We ran r²SCAN on Zr6MnBi2 (space group No. 189) and found that its ρλ product along the least favorable axis is 115 ×10⁻¹⁶ Ω m².